Computed values

r²SCAN+D4 run on LaFBrI [R3m, no. 160], Cl at the I position (ClI), 1 in 7 finished: substitution energy = -0.95 eV
BLYP run on ordered HfGe₁.₅Si₀.₅N₄ [Cm, no. 8], Sb at the Ge position (SbGe) (3-fold site), 1 in 6 (remark: doubtful: it includes the strain energy of another functional's geometry) finished: substitution energy = 1.59 eV
r2SCAN run on ZnAg₂SiS₄ [Pc, no. 7], O at the S position (OS) (site 2 of 4), 1 in 16 finished: substitution energy = -1.64 eV
PBEsol run on Cr₂Ta [Fd3̄m, no. 227], Mo at the Cr position (MoCr), 1 in 16 finished: substitution energy = 0.43 eV
PET-OMat-S (machine-learned potential) run on ordered Mg₁.₅Cd₀.₅SnO₄ [C2/m, no. 12], Al at the Sn position (AlSn), 1 in 4 finished: substitution energy = -1.72 eV
r2SCAN run on Cu₄Sc₃Si₄ [C2/m, no. 12], Al at the Si position (AlSi) (3-fold site), 1 in 12 finished: substitution energy = 1.07 eV
HSE06 run on SnAuAs [P3m1, no. 156], Pb at the Sn position (PbSn), 1 in 9 (remark: doubtful: it includes the strain energy of another functional's geometry) finished: substitution energy = 0.28 eV
BEEF-vdW run on A15 PtV₃ [Pm3̄n, no. 223], Ga at the Pt position (Ga_Pt), 1 in 8 (remark: doubtful: it includes the strain energy of another functional's geometry) finished: substitution energy = 0.46 eV
PET-OMat-S (machine-learned potential) run on cadmoselite (cadmium selenide), Cu at the Cd position (CuCd), 1 in 18 finished: substitution energy = 1.25 eV
r²SCAN+rVV10 run on indium disilicate [C2/m, no. 12], Bi at the In position (BiIn), 1 in 6 finished: substitution energy = 1.43 eV
r2SCAN run on Y3C [Immm], Ca substituting for Y (site 1 of 2), 1 in 27 finished: substitution energy = 0.56 eV
r²SCAN+rVV10 run on Pd₃HfTe₇Se [P3m1, no. 156], P at the Te position (PTe) (site 2 of 7), 1 in 21 finished: substitution energy = 0.81 eV
MS1 run on rock salt indium monoselenide, Li at the In position (LiIn), 1 in 16 (remark: doubtful: it includes the strain energy of another functional's geometry) finished: substitution energy = -1.74 eV
r²SCAN+SOC run on Sn₃Zr₅ [P6₃/mcm, no. 193], Sb at the Sn position (SbSn), 1 in 12 (remark: doubtful: it includes the strain energy of another functional's geometry) finished: substitution energy = -0.46 eV
SevenNet-l3i5 (machine-learned potential) run on CuAl2-type NiTa₂, Pd at the Ni position (PdNi), 1 in 8 finished: substitution energy = 0.53 eV
PBEsol run on alpha-molybdenum diboride, N at the B position (NB), 1 in 16 finished: substitution energy = 2.13 eV
PET-OMat-S (machine-learned potential) run on hexagonal InNi₃, Ta at the In position (TaIn), 1 in 6 finished: substitution energy = -1.29 eV
SG4 run on BiGa₅Sr₅ [P6̄m2, no. 187], Pb at the Bi position (PbBi), 1 in 4 (remark: doubtful: it includes the strain energy of another functional's geometry) finished: substitution energy = 0.56 eV
MACE-MPA-0+D3(BJ) (machine-learned potential) run on MgLa2PtO6 [P21/c], Cu substituting for Mg, 1 in 4 finished: substitution energy = 4.83 eV
PBEsol run on Ga₉Cu₂Y₃ [C2/m, no. 12], Pb at the Ga position (PbGa) (6-fold site), 1 in 18 finished: substitution energy = 1.12 eV
r²SCAN+rVV10 run on AlPdZr₂ [P4/mmm, no. 123], Ta at the Zr position (TaZr), 1 in 16 finished: substitution energy = 0.69 eV
PBEsol run on Ru₅VTa₂ [Pbam, no. 55], Hf at the vanadium position (Hf_V), 1 in 4 finished: substitution energy = -0.12 eV
r²SCAN+rVV10 run on ZrPt2S3Se3 [P3m1], Te substituting for Se (site 2 of 3), 1 in 12 finished: substitution energy = 0.29 eV
HSE06 run on Ir₃MnLa₂ [R3̄m, no. 166], Pt at the Ir position (PtIr), 1 in 12 (remark: doubtful: it includes the strain energy of another functional's geometry) finished: substitution energy = -0.75 eV